trigonal Al2ScSi2 (P-3m1, #164)
functional: HSE12
density of states within about 0.2 eV of the Fermi level: 0.269 states/eV per atom

Ta4WC5 (I4/mmm), (110) surface, 8.8 Å film
functional: DFT-r2SCAN
density of states within about 0.2 eV of the Fermi level: 0.373 states/eV per atom

Pd2Ba3Ge4, thin (110)-oriented layer, roughly 8 angstroms thick, using the ordered phase's crystallographic axes, outermost palladium atoms replaced by platinum
functional: rev-vdW-DF2
density of states within about 0.2 eV of the Fermi level: 0.633 states/eV per atom

(11-20)-oriented trigonal Bi2ZrHf3P2 surface (P3m1, #156), 9.5 Å thick layer
functional: DFT-r2SCAN
density of states within about 0.2 eV of the Fermi level: 0.410 states/eV per atom

(110)-oriented CsCl-type PdCa surface (Pm-3m, #221), 7.4 Å thick layer
functional: DFT-r2SCAN
remark: doubtful
density of states within about 0.2 eV of the Fermi level: 0.346 states/eV per atom

monoclinic V2PtSe6 (C2/m, #12)
functional: rVV10
density of states within about 0.2 eV of the Fermi level: 0.462 states/eV per atom
spin polarisation near the Fermi level: 49.66 %
largest spin moment on one atom: 1.155 μB

hexagonal NiHf2AsP (P63/mmc, #194)
functional: r2SCAN+rVV10
density of states within about 0.2 eV of the Fermi level: 0.196 states/eV per atom

Co3Ru2, thin (001)-oriented layer, approximately 13 Å thick, {110} in cubic notation, with copper replacing the outermost ruthenium
functional: DFT-r2SCAN
density of states within about 0.2 eV of the Fermi level: 0.868 states/eV per atom
spin polarisation near the Fermi level: -52.18 %
largest spin moment on one atom: 1.952 μB